{"compound": "AlN", "system": "molybdenum on the aluminum site, charge -1, spin 2, about C1 symmetry, nucleus: Mo with 4 N at 2.11 to 2.18 Å, part of the defect and with the most spin", "method": "hybrid DFT (HSE06)", "remark": "transition-metal guests' couplings missed their lab check; the orbital term is left out, and may be large", "smallest-magnitude principal value of the ⁹⁵Mo hyperfine tensor [MHz]": 40.3, "middle-magnitude principal component of the molybdenum-95 hyperfine interaction [MHz]": 45.1, "largest-magnitude principal component of the molybdenum-95 hyperfine interaction [MHz]": 69.1, "core spin-polarisation contribution to A_iso(⁹⁵Mo) [MHz]": 12.9}